Simulation summary

According to PBEsol ΔSCF on r²SCAN+rVV10 geometries, an O atom (in C7H9MgO3; bonded to 2 O) of the adsorbed product of the step O-Mg(EtCp)* + O3 → O-Mg(EtCpO3)* (earlier: Mg(EtCp)2 binds at O-H and loses EtCp as EtCpH) on silanol-terminated SiO$_{2}$ (α-cristobalite, (101) face) with 4.9 single ≡Si–OH sites per nm² (at a coverage of 0.61/nm²) (remark: its lab check passed, but had no case like this; the product may have lower forms; less sure, as electrons probably drifted into a level that the hole pulls down) has an O 1s binding energy (referenced to the vacuum level of the adsorbate-free surface, calibrated to one measured line) of 538.94 eV and an E$_{B}$(O 1s) − E$_{B}$(substrate O 1s) of 1.00 eV.

According to HSE06 ΔSCF on r²SCAN+rVV10 geometries, an O atom (bonded to C, and to Hf of the surface; O-C 1.27 Å, O-surface Hf 2.17 Å) of intact adsorbed W(CO)6 on clean m-HfO$_{2}$($\bar{1}$11) (at a coverage of 0.76/nm²) (remark: its lab check passed, but had no case like this) has an O 1s binding energy (referenced to the vacuum level of the adsorbate-free surface, calibrated to one measured line) of 536.49 eV and an E$_{B}$(O 1s) − E$_{B}$(substrate O 1s) of 1.01 eV.